DFT results

Q: What does r2SCAN+rVV10//rev-vdW-DF2 give for the reaction Ti(CH3)(Cp)* → Ti(CH3)* + (Cp)* on Si-terminated C54-TiSi2(111) (remark: this method puts whole depositions too far uphill; the surface itself rearranges)?
A: The energy of reaction with all species adsorbed separately is 0.71 eV.

Q: What does r2SCAN+rVV10 give for the reaction O-H* + Ru(EtCp)(NC4H4) → O-Ru(EtCp)* + pyrrole (Ru(EtCp)(NC4H4) = (ethylcyclopentadienyl)(pyrrolyl)ruthenium) at a full inhibitor layer of acetic acid (bound by AcOH + OH* → C2H3O2* + H2O; 0.7 per nm²) on methylated amorphous SiO2 (a model of SiOCH), with 2.8 Si-CH3 and 1.4 OH per nm² (1.45 nm² cell) (remark: not checked against measurements; one patch of a glass that a learned potential made; the slab may have a lower form)?
A: The energy change of reaction from isolated reactants to adsorbed products is 0.44 eV and the reaction energy from the separated reactants to the separated products is 1.44 eV.